Computed values

Task: estimate the r2SCAN+U result for trirutile-type Li2MoF6.
Answer: magnitude of CQ(Mo) 8.37 MHz and highest zero-field quadrupole resonance frequency of the Mo nuclei 2.51 MHz

Task: estimate the r2SCAN result for Sr2NiPd2 in Immm.
Answer: Fermi-level density of states 0.43 per eV per atom

Q: What does r2SCAN give for Sr4RhO6 in R-3c?
A: The rate of change of the band gap with pressure is -11.3 meV/GPa, the calculated band gap volume deformation potential is 1.17 eV, the calculated volume deformation potential of the minimum direct band gap is 0.91 eV, the d(log moment)/d(log volume) is 0.13 and the bulk modulus −V(∂P/∂V) is 104 GPa.

Q: What does r2SCAN give for Ta2MnCoIr2Zn2 in P-4m2?
A: The small-sphere absorption in water over the 400–700 nm range is 8.6 μm²/μm³ and the small-sphere absorption in water over the 700–1350 nm range is 4.6 μm²/μm³.

Task: estimate the r2SCAN+U result for CrF2 in P2_1/c.
Answer: bulk modulus B 66 GPa

Q: What does r2SCAN give for Ho3Al5O12 in Ia-3d?
A: The average atomic basin volume of holmium from Bader analysis is 12.3 Å3, the average atomic basin volume of aluminum from Bader analysis is 3.4 Å3 and the average atomic basin volume of oxygen from Bader analysis is 13.3 Å3.

Task: estimate the r2SCAN result for Ta3SiN in Cmcm.
Answer: formation enthalpy -0.84 eV atom⁻¹

Q: What does HSE06 give for Sr2YPtO6 in Fm-3m?
A: The calculated band gap in one spin channel is 4.50 eV.

Task: estimate the r2SCAN result for NbPd4Pt2 in P1.
Answer: mean Bader charge on niobium atoms 1.62 e, mean Bader charge on palladium atoms -0.19 e and mean Bader charge on platinum atoms -0.42 e

Task: estimate the r2SCAN result for MgIrGe in P-62m.
Answer: plasma frequency 4.40 eV, √⟨v_F²⟩ 6.85 ×10⁵ m/s, figure of merit ρ0λ 18.5 ×10⁻¹⁶ Ω m², ωp,min 3.52 eV, highest plasma frequency ωp in any direction 5.76 eV and product of resistivity and electron mean free path along the most favourable axis 11.0 ×10⁻¹⁶ Ω m²

Task: estimate the r2SCAN result for TiVWMo3 in P2_1/m.
Answer: partial DOS of Ti 3d states at EF per eV and Ti atom 0.74, partial DOS of V 3d states at EF per eV and V atom 0.81, partial DOS of W 5d states at EF per eV and W atom 0.41 and partial DOS of Mo 4d states at EF per eV and Mo atom 0.44

Q: What does r2SCAN+U give for Cu2InCrO4 in P-3m1?
A: The magnitude of CQ(In) is 64.5 MHz, the highest zero-field quadrupole resonance frequency of the In nuclei is 10.8 MHz, the principal component of the electric field gradient at the chromium site is 2.40 ×10²¹ V/m², the asymmetry parameter η of the Cr EFG tensor is 0.00, the magnitude of CQ(Cr) is 8.72 MHz and the highest zero-field quadrupole resonance frequency of the Cr nuclei is 4.36 MHz.

Q: What does r2SCAN give for CoPd3As2 in Ibam?
A: The Co 3d orbital occupancy per atom is 8.0, the barycentre of the filled part of the Co 3d band referenced to the Fermi energy is -2.21 eV, the Pd 4d orbital occupancy per atom is 9.2, the barycentre of the filled part of the Pd 4d band referenced to the Fermi energy is -3.51 eV, the As 4s orbital occupancy per atom is 1.6 and the barycentre of the filled part of the As 4s band referenced to the Fermi energy is -12.50 eV.

Q: What does r2SCAN+rVV10 give for C21H16Cl2O in C2/c?
A: The mean Bader charge on carbon atoms is 0.03 e, the mean Bader charge on hydrogen atoms is 0.06 e, the mean Bader charge on oxygen atoms is -1.18 e and the mean Bader charge on chlorine atoms is -0.25 e.

Q: What does r2SCAN give for InGa6Sn in Amm2?
A: The formation enthalpy is 0.13 eV atom⁻¹.

Task: estimate the r2SCAN result for Cu2MnCr3S8 in Pmna.
Answer: G-modulus 41.5 GPa, Young's modulus 109 GPa, Poisson's ratio 0.31, D_calc 4.14 g/cc, bulk modulus −V(∂P/∂V) 95.8 GPa and A^U 0.01